Calculated properties

Within HSE06, a vacancy of Sr in tetragonal SrTiO3 in I4/mcm (charge -1, spin 1/2, about C1 symmetry, nucleus: Ti with 6 O at 1.85 to 2.08 Å, 2.08 Å from the atom with the most spin, mean of 2 alike) (remark: this charge is never the stable one; some of the distortion may be the host's own) is found to have an isotropic part of the ⁴⁷Ti hyperfine tensor of 3.23 MHz, an anisotropic HFCC b(⁴⁷Ti) in A∥ = A_iso + 2b of -0.15 MHz, an e²qQ/h of ⁴⁷Ti of 10.0 MHz, a η_EFG of 0.25, a spin density integrated over the atom's Voronoi cell of -0.023 electrons and a PAW-sphere s spin population of the atom of -0.001 electrons.
Within DD-PBE0 on HSE06 geometries, Fe incorporated on the Ti sublattice in anatase titania in I41/amd, no. 141 (charge +1, spin 3/2, about D2d symmetry, nucleus: Ti with 6 O at 1.91 to 2.01 Å, 3.8 Å from the atom with the most spin, mean of 4 alike) (remark: hardly checked against measurements for such a metal; a lower, rearranged state exists) is found to have an isotropic part of the ⁴⁷Ti hyperfine tensor of -0.45 MHz and an anisotropic HFCC b(⁴⁷Ti) in A∥ = A_iso + 2b of -0.11 MHz.
Ti incorporated on the Hf sublattice in monoclinic hafnia (charge +1, spin 1/2, about C1 symmetry, nucleus: Ti with 7 O at 1.88 to 2.24 Å, part of the defect, 2.07 Å from the atom with the most spin) was studied in HSE06 (remark: transition-metal guests' couplings missed their lab check; much of the isotropic part may be the PAW potential's error; the orbital term is left out, and may be large), where its isotropic part of the ⁴⁷Ti hyperfine tensor equals 3.23 MHz.